gas-phase reaction Mo(MeCp)(CO)(NO) + B(OH)(OSiH3)2 → MoH(OB(OSiH3)2)(MeCp)(CO)(NO), second reactant: a molecular model of boron's hydroxyl; surface modeled: silica
functional: r²SCAN-D4//ωB97X-D3(BJ)
remark: not checked against measurements
singlet TS enthalpy relative to isolated reactants (T = 298 K): -34.5 kJ mol⁻¹

WC in P-6m2, randomly placed B atoms on C sites, 11.8 per 100 lattice sites, or 24% of the C sites
functional: r²SCAN on PBEsol geometries
estimated relative weight of W states in the Fermi-level PDOS: 81 %
estimated relative weight of C states in the Fermi-level PDOS: 11 %
estimated relative weight of B states in the Fermi-level PDOS: 8 %

amorphous indium gallium zinc oxide with an atomic ratio of In:Ga:Zn = 2:2:1, O atom (bonded to 1 In, 1 Ga and 1 Zn at 1.84 to 2.05 Å) (the lower in coupling of 2 such), defect-free quenched configuration #6
functional: DFT (r2SCAN)
remark: such values missed their lab check; a learned potential made the glass
¹⁷O quadrupole coupling C_Q (eQV_zz/h): 5.27 MHz
EFG tensor asymmetry: 0.36

surface reaction CCHCH2CO_ads → CCHCHCO_ads + H_ads on single-crystal Ru(0001)
functional: rev-vdW-DF2
remark: this method missed its lab check
activation energy from the adsorbed reactant: 0.28 eV

beta-Si3N4 (0001) with 6.0 OH and 6.0 NH groups per nm², reaction O-H* + Hf(OiPr)4 → O-Hf(OiPr)3* + iPrOH (Hf(OiPr)4 = tetraisopropoxohafnium), slab cell with a surface area of 1.50 nm²
functional: optB88-vdW//r²SCAN+rVV10
remark: r2SCAN+rVV10 missed its lab check on barriers; the slab has a lower form
energy barrier with respect to the adsorbed state: 0.39 eV
apparent barrier (transition state vs. separated reactants): -1.47 eV

initially bare Cu(100), after adsorbing 7.9 H per nm², reaction 1/2 H2(g) → H(surface), 1.01 nm² cell
functional: RPBE//r²SCAN+rVV10
remark: r2SCAN+rVV10 missed its lab check; a rebuilt layer, which a real surface needn't reach
average reaction energy from zero to this coverage: -0.04 eV
mean energy change of the reaction on going from 3.9 nm⁻² to this coverage: -0.09 eV

amorphous indium-gallium oxide (1:1 In:Ga), O atom (of a hydroxyl; neighbours Ga at 1.92 Å (which has 5 O), In at 2.21 Å (6 O), In at 2.52 Å (6 O); H at 0.969 Å; 0.97 Å from the defect) at interstitial H (charge +1; as a hydroxyl; nearest metals Ga at 2.4 Å, In at 2.6 Å, Ga at 2.9 Å, In at 3.0 Å and In at 3.2 Å)
functional: r²SCAN ΔSCF
remark: a learned potential made the glass; without the cell's charged background, about 0.2 eV higher per unit of positive charge
oxygen 1s core-level binding energy minus its mean value in the film without defects: 2.12 eV

clean Mo(110), reaction Ta(NMe2)5 → TaC8H24N4* + C2H6N* (Ta(NMe2)5 = pentakis(dimethylamido)tantalum), slab cell with a surface area of 1.12 nm²
functional: optB88-vdW//r²SCAN+rVV10
remark: r2SCAN+rVV10 missed its lab check on barriers; the saddle may be that of another motion
apparent barrier (transition state vs. separated reactants): -1.07 eV

a-HfO2 with an OH site density of 6.7 sites/nm², reaction O-[C3H9Si]* + Hf(OtBu)4 → O-Hf(OtBu)3* + [C3H9Si]OtBu (Hf(OtBu)4 = tetrakis(tert-butoxo)hafnium) at a full inhibitor layer of (dimethylamino)trimethylsilane (bound by SiMe3(NMe2) + H* → SiC3H9* + C2H7N; 2.5 per nm²), at a gas pressure of 10 Pa, in a 1.19 nm² simulation cell
functional: transition-state theory on r²SCAN+rVV10
remark: not checked against measurements; crowded by its periodic images; one patch of a glass that a learned potential made; with estimated vibrations
log10 of the frequency factor for reaction of the adsorbed molecule in s⁻¹ at 250 °C: 8.8
common logarithm of the forward reaction rate coefficient (per second, from the adsorbed state) at 250 °C: -10.5

bare anatase TiO2(101), ligand transfer O* + Hhfac → O-H* + hfac*, which hands hfac to a top Ti atom (originally bonded to 5 O), 1.55 nm² cell
functional: r²SCAN+rVV10
remark: not checked against measurements
adsorption energy of the reactant in the initial state, negative when bound: -1.12 eV
E(product) − E(separated reactants): -1.26 eV
reaction energy (from the separated reactants to the product, in the surface's lowest form found): -1.53 eV

metal-insulator-metal stack (amorphous Al2O3, TaN(001) electrodes, O excess of 4.8 atoms/nm²), O atom (bonded to 1 Al at 1.75 Å and 1 Ta at 1.86 Å with an angle of 132°; 3.4 Å from the defect's centre; 2.0 Å into the amorphous Al2O3 from the electrode's outer plane) at an O vacancy (2.0 Å into the amorphous Al2O3 from the electrode's outer plane) in a stack
functional: r²SCAN ΔSCF
remark: atoms' shifts narrowly missed their lab check; one small model of the interface; the stack has a lower, rebuilt form; a lower structure may be missing; the oxide's binding energies are probably too high
O 1s CEBE (zero at EF, scale calibrated to one measured line): 530.92 eV

the reaction Al(C2H5)I* → Al(C2H5)* + I* on Al/Sc-terminated Al3Sc(111)
functional: optB88-vdW//rev-vdW-DF2
remark: the same calculation in rev-vdW-DF2 missed its lab check
activation energy from the adsorbed reactant: 0.04 eV

gold (Au) in Fm-3m, F at a substitutional site
functional: PBEsol + defect scattering theory
specific residual resistivity (dilute limit): 4.69 μΩ cm per at.%

Si-terminated TaSi2(10-12) with an adlayer of NO, lateral cell area: 1.53 nm²
functional: rev-vdW-DF2
remark: not checked against measurements; the surface itself rearranges
mean adsorption energy per adsorbate at 0.7 per nm² (negative values mean binding): -2.94 eV
mean adsorption energy per adsorbate at 2.6 per nm² (negative values mean binding): -2.78 eV
mean adsorption energy per adsorbate at 3.9 per nm² (negative values mean binding): -2.67 eV
mean adsorption energy per adsorbate at 7.9 per nm² (negative values mean binding): -2.42 eV

gas-phase dissociative ionization e⁻ + PMe2(iPr) → PMe(iPr)⁺ + CH3 + 2 e⁻
functional: ωB97M-V//ωB97X-D3(BJ)
remark: not checked against measurements
reaction threshold energy from thermochemistry at 0 K: 10.41 eV

polar orthorhombic HfO2 (space group 29) with cation-site Sc at 6.25% and compensating O vacancies on 1.56% of the O sublattice, (111) film, equibiaxial strain +2%, one SQS realization, cell contents Hf30Sc2O63
functional: r²SCAN+rVV10
ECN(Sc): 6.0
average bond distance of Sc to its bonded neighbors: 2.142 Å
ECN(Hf): 6.6
average bond distance of Hf to its bonded neighbors: 2.137 Å
ECN(O): 3.4
average bond distance of O to its bonded neighbors: 2.138 Å